Computed values

When the reaction [Cl]* + Ru(EtCp)2 → EtCp* + [Cl]Ru(EtCp) (Ru(EtCp)2 = bis(ethylcyclopentadienyl)ruthenium) at a full inhibitor layer of chlorotrimethylsilane (bound by SiMe3Cl → SiC3H9* + Cl*; 2.2 per nm²) on bare TiN(100) (1.78 nm² cell) is calculated with r2SCAN+rVV10 (remark: not checked against measurements; from a constrained structure, not a true saddle; the reference layer relaxed to a lower form), the apparent activation energy relative to the separated reactants is 2.63 eV and the activation barrier from the adsorbed state is 3.41 eV. When the palladium phosphide Pd7P3 [R-3] is calculated with optB88-vdW//rev-vdW-DF2 (remark: not checked against measurements; counts from a falsely ferromagnetic state of an element), the enthalpy of formation (from solid Pd and black phosphorus) is -0.42 eV/atom. When TiCl4 adsorbed at the Al-terminated γ-TiAl(110) surface is calculated with detailed balance with unit sticking on RPBE//rev-vdW-DF2 (remark: the same calculation in rev-vdW-DF2 missed its lab check on binding energies), the log10 of the rate constant for desorption in s⁻¹ at 200 °C is 4.6, the log10 of the rate constant for desorption in s⁻¹ at 300 °C is 6.8 and the log10 of the rate constant for desorption in s⁻¹ at 400 °C is 8.3. We ran RPBE on a 3-atom In cluster on Al(111) (unreacted with the surface) (remark: the same calculation in r2SCAN+rVV10 missed its lab check) and found that its energy of the heaped or upright form less the flat-lying form is 0.63 eV.